Simulation summary

MnNi6Zn [P-6m2], neutral Ni vacancy (site 2 of 2), 24-atom cell; r²SCAN; average outward relaxation of the first-neighbor shell around the defect -0.016 Å; maximum host-atom displacement 0.106 Å